DFT results

V<sub>3</sub>B<sub>3</sub>C (Cmcm) by r2SCAN+D3(BJ) => mean atomic volume 8 Å³ per atom
Pb<sub>4</sub>S<sub>3</sub>Se (Cmmm), substitutional arsenic impurity at the sulfur site (site 3 of 3), 1 in 12 by r2SCAN+SOC => ΔE<sub>sub</sub> 1.6 eV
intermetallic Ba<sub>4</sub>PtAg<sub>2</sub>(110) surface (C2/m), 9.0 Å film by SG4 => density of states within about 0.2 eV of the Fermi energy 0.780 states/eV per atom
intermetallic Pd<sub>6</sub>NiCu (P4/mmm), substitutional iridium impurity at the nickel site, 1 in 4 by GGA-PBEsol => ΔE<sub>sub</sub> 0.4 eV
intermetallic Ti<sub>4</sub>Co<sub>3</sub>Pt (C2/m) by optPBE-vdW => magnetization M 0.1 μ_B/atom
zirconium manganese boride ZrMn<sub>2</sub>B<sub>2</sub> (I4/mmm), (100)-oriented surface, 6.7 Å film by r²SCAN => density of states within about 0.2 eV of the Fermi energy 0.386 states/eV per atom, spin polarization ratio near the Fermi energy -18.01 %, largest local magnetic moment (spin contribution) 3.575 μ_B
EuI2 (Pbca), (001) surface, 8.1 Å film by r²SCAN => magnetization M 2.3 μ_B/atom
SnPtSSe<sub>3</sub> (Cm), sheet, 2 layers by HSE06+D3 => theoretical minimum direct band gap 1.890 eV
lanthanum nickel indium germanide La<sub>3</sub>NiIn<sub>3</sub>Ge<sub>2</sub> (P-62m) by MACE-MPA-0 (machine-learned potential) (remark: without LO-TO splitting) => maximum zone-center phonon frequency (no LO-TO splitting) 143 cm-1
Ca<sub>5</sub>P<sub>3</sub>H (P6<sub>3</sub>/mcm), neutral calcium self-interstitial, 36-atom cell by r²SCAN (remark: doubtful: the moment doesn't fit the electron count, so bands are partly filled on this k-mesh) => total magnetic moment per cell 1.12 μ_B, largest local magnetic moment (spin contribution) 0.088 μ_B
MgCd3Hg2S6 (Cm), Al substituting for Hg (site 1 of 2), 1 in 6 by r2SCAN+rVV10 (remark: doubtful: it includes the strain energy of another functional's geometry) => ΔE<sub>sub</sub> -1.6 eV
strontium gold tin selenide SrAu<sub>2</sub>SnSe<sub>4</sub> (I222), (010)-oriented surface, 19.7 Å film by r²SCAN => electron affinity 4.2 eV